PBEsol+SOC predicts that the (100) tetragonal Mn₂LuGe₂ surface [I4/mmm, No. 139] (film 3.8 angstroms in thickness) has a surface formation energy of 1.84 J/m2. vdW-DF gives the (101̄0) hexagonal InPdTi surface [P6̄2m, No. 189] (film 4.4 angstroms in thickness) (remark: doubtful: it includes the strain energy of another functional's geometry) a surface formation energy of 0.99 J/m2. HSE gives the (110) tetragonal CuIrTi₄ surface [P4/mmm, No. 123] (film 8.5 angstroms in thickness) (remark: doubtful: it includes the strain energy of another functional's geometry) a surface formation energy of 2.26 J/m2. PET-MAD-S 1.6 (machine-learned potential) gives the (100) monoclinic Al₈W₃ surface [C2/m, No. 12] (film 13.4 angstroms in thickness) a surface formation energy of 2.34 J/m2. r²SCAN gives the (001) orthorhombic Pt₃Ti₂ surface [Cmcm, No. 63] (film 9.2 angstroms in thickness) a surface formation energy of 1.66 J/m2. HSEsol predicts that the (100) tetragonal Sn₂Co₄ScGe₄ surface [I4̄2m, No. 121] (film 9.7 angstroms in thickness) (remark: doubtful: it includes the strain energy of another functional's geometry) has a surface formation energy of 1.75 J/m2. AM05 predicts that the (112̄0) trigonal In₂Zn₂YLa surface [P3̄m1, No. 164] (film 4.6 angstroms in thickness) (remark: doubtful: it includes the strain energy of another functional's geometry) has a surface formation energy of 1.23 J/m2. r²SCAN predicts that the (110) tetragonal Zn₄YSr₃ surface [P4/mmm, No. 123] (film 10.6 angstroms in thickness) has a surface formation energy of 0.68 J/m2. r2SCAN+rVV10 gives the (112̄0) trigonal PdCo₂La₆ surface [P3̄1m, No. 162] (film 7.0 angstroms in thickness) a surface formation energy of 0.94 J/m2. r²SCAN gives the (112̄0) trigonal Mo₃V₂Nb₄ surface [P3̄m1, No. 164] (film 9.0 angstroms in thickness) a surface formation energy of 2.56 J/m2. r²SCAN gives the (112̄0) trigonal AuPt₂Sr₆ surface [P3̄1m, No. 162] (film 11.1 angstroms in thickness) a surface formation energy of 0.62 J/m2. r²SCAN predicts that the (110) tetragonal Fe₃Ta₂La surface [P4/mmm, No. 123] (film 4.3 angstroms in thickness) (remark: doubtful: the reference from which the result counts may be unsound) has a surface formation energy of 1.41 J/m2. r²SCAN predicts that the (100) surface of PtGaSi [P4/nmm] (10.2 Å film) has a surface formation energy of 1.22 J/m2. TM predicts that the (100) orthorhombic AlZn₂NO₂ surface [Cmc2₁, No. 36] (film 14.2 angstroms in thickness) (remark: doubtful: it includes the strain energy of another functional's geometry) has a surface formation energy of 1.03 J/m2. r2SCAN+SOC gives the (100) orthorhombic Cd₃Mg₂S₃Se₂ surface [Imm2, No. 44] (film 4.2 angstroms in thickness) (remark: doubtful: it includes the strain energy of another functional's geometry) a surface formation energy of 0.42 J/m2. N12 predicts that the (100) orthorhombic La₅P₄As surface [Immm, No. 71] (film 8.5 angstroms in thickness) (remark: doubtful: it includes the strain energy of another functional's geometry) has a surface formation energy of 1.08 J/m2. GGA-PBEsol predicts that the (10-10) surface of CaAgBi [P63mc] (8.3 Å film) has a surface formation energy of 0.88 J/m2. WC gives the (010) surface of GaNbO4 [P2/c] (11.1 Å film) (remark: doubtful: it includes the strain energy of another functional's geometry) a surface formation energy of 1.27 J/m2. SG4 predicts that the (100) tetragonal HgTl₂SiSe₄ surface [I4̄2m, No. 121] (film 11.9 angstroms in thickness) has a surface formation energy of 0.14 J/m2. SG4 gives the (100) monoclinic Cu₅Mg surface [C2/m, No. 12] (film 7.8 angstroms in thickness) (remark: doubtful: it includes the strain energy of another functional's geometry) a surface formation energy of 1.86 J/m2. GGA-PBEsol gives the (001) surface of YZr5Zn6 [Immm] (7.1 Å film) a surface formation energy of 1.84 J/m2. HSE gives the (101̄1) trigonal La₂Sr surface [P3̄m1, No. 164] (film 15.5 angstroms in thickness) (remark: doubtful: it includes the strain energy of another functional's geometry) a surface formation energy of 0.61 J/m2. GGA-PBEsol gives the (110) surface of V2CrCo [P4/mmm] (6.1 Å film) a surface formation energy of 2.99 J/m2. PET-OMat-S (machine-learned potential) predicts that the (010) surface of La3Rh4Ga2 [C2/m] (4.2 Å film) has a surface formation energy of 0.97 J/m2. r²SCAN predicts that the (100) orthorhombic NpNaCO₅ surface [Pmn2₁, No. 31] (film 4.9 angstroms in thickness) has a surface formation energy of 0.78 J/m2. r²SCAN predicts that the (110) monoclinic K₃BP₂ surface [C2/c, No. 15] (film 18.5 angstroms in thickness) has a surface formation energy of 0.27 J/m2. GGA-PBEsol gives the (0001) hexagonal TaGe₂ surface [P6₂22, No. 180] (film 4.5 angstroms in thickness) a surface formation energy of 1.83 J/m2. HSE predicts that the (0001) rhombohedral AuCo₂Sc₄ surface [R3̄m, No. 166] (film 7.1 angstroms in thickness) (remark: doubtful: it includes the strain energy of another functional's geometry) has a surface formation energy of 1.30 J/m2. HSE predicts that the (010) orthorhombic La₄GeP₂ surface [Cmcm, No. 63] (film 13.7 angstroms in thickness) (remark: doubtful: it includes the strain energy of another functional's geometry) has a surface formation energy of 1.13 J/m2. r2SCAN+SOC gives the (010) orthorhombic Ag₂SbS₃ surface [Imm2, No. 44] (film 11.8 angstroms in thickness) (remark: doubtful: the cells may differ in a second way, such as a distortion that only some of them made, so their differences needn't come from the stated change) a surface formation energy of 0.27 J/m2. r²SCAN predicts that the (010) surface of HfMnO4 [P2/c] (5.1 Å film) (remark: not the ground state) has a surface formation energy of 1.05 J/m2. WC predicts that the (100) tetragonal Ag₂Zr surface [I4/mmm, No. 139] (film 8.8 angstroms in thickness) (remark: doubtful: it includes the strain energy of another functional's geometry) has a surface formation energy of 1.77 J/m2.